Simulation summary

1. hexagonal Ba-Mg-Cu compound BaMgCu (P-62m): r²SCAN imaginary part of the dielectric constant due to interband transitions at 0.5 eV 83, imaginary part of the dielectric constant due to interband transitions at 0.75 eV 52, imaginary part of the dielectric constant due to interband transitions at 1 eV 32, imaginary part of the dielectric constant due to interband transitions at 1.25 eV 15, imaginary part of the dielectric constant due to interband transitions at 1.5 eV 18, imaginary part of the dielectric constant due to interband transitions at 2 eV 12